Calculations on SiN(C(CH3)(NCH3))(CH3)_ad → Me-amd_ad + Si_ad at the ruthenium (10-11) surface (Me-amd: N,N'-dimethylacetamidinate) with r2SCAN+rVV10//rev-vdW-DF2 (remark: the same calculation in rev-vdW-DF2 missed its lab check) yield a transition-state energy relative to the adsorbed reactant of 0.78 eV.

Calculations on the reaction CH2C(C)CH* → CH2CC* + CH* on Ru/Si-terminated CsCl-type RuSi(110) with RPBE//rev-vdW-DF2 yield a transition-state energy relative to the adsorbed reactant of 0.75 eV.

With r2SCAN+rVV10//rev-vdW-DF2, we obtain for the elementary step *SiF2I → *SiFI + *F on the Si/Ti-terminated (131) facet of TiSi2 (C54 structure, a < b < c) (remark: the same calculation in rev-vdW-DF2 missed its lab check) a transition-state energy relative to the adsorbed reactant of 0.54 eV.

With r2SCAN+rVV10//rev-vdW-DF2, we obtain for Pt(CH2)(CH3)(CO)2* → Pt(CH3)(CO)2* + CH2* on Si-terminated PtSi(011) (b < a < c) (remark: the same calculation in rev-vdW-DF2 missed its lab check) a transition-state energy relative to the adsorbed reactant of 0.69 eV.

With optB88-vdW//rev-vdW-DF2, we obtain for surface decomposition of OSiO* to SiO* + O* on the Si termination of tetragonal-phase WSi2(112) (remark: the same calculation in rev-vdW-DF2 missed its lab check; the surface itself rearranges) a transition-state energy relative to the adsorbed reactant of 0.75 eV.

Calculations on the reaction Mo(NH2)Br4* → Mo(NH)Br4* + H* on Mo/N-terminated β-Mo2N(001) with optB88-vdW//rev-vdW-DF2 (remark: the same calculation in rev-vdW-DF2 missed its lab check) yield a transition-state energy relative to the adsorbed reactant of 1.35 eV.

Calculations on the reaction CCO* → C2* + O* on Rh(111) with optB88-vdW//rev-vdW-DF2 (remark: the same calculation in rev-vdW-DF2 missed its lab check) yield a transition-state energy relative to the adsorbed reactant of 2.77 eV.

With RPBE//rev-vdW-DF2, we obtain for the reaction SiCl2OCH(CH2N(CH3)2)(CH3)* → SiClOCH(CH2N(CH3)2)(CH3)* + Cl* on Ni/Si-terminated NiSi(010) (axes b < a < c) (remark: the surface itself rearranges) a transition-state energy relative to the adsorbed reactant of 0.47 eV.

Calculations on *MoO(C2H5)F3 → *MoO(C2H4)F3 + *H over Mo(110) with optB88-vdW//rev-vdW-DF2 (remark: the same calculation in rev-vdW-DF2 missed its lab check) yield a transition-state energy relative to the adsorbed reactant of 0.73 eV.

Calculations on the reaction CHC* → C2* + H* on Ir(111) with rev-vdW-DF2 (remark: this method missed its lab check) yield a transition-state energy relative to the adsorbed reactant of 1.44 eV.

With rev-vdW-DF2, we obtain for CHCCH(a) → CHC(a) + CH(a) on the copper (111) surface (remark: this method missed its lab check) a transition-state energy relative to the adsorbed reactant of 1.78 eV.

With optB88-vdW//rev-vdW-DF2, we obtain for SiICH3(ads) → CH3(ads) + SiI(ads) on TiSi(210) (Si termination, cell axes b < c < a) (remark: the same calculation in rev-vdW-DF2 missed its lab check) a transition-state energy relative to the adsorbed reactant of 1.19 eV.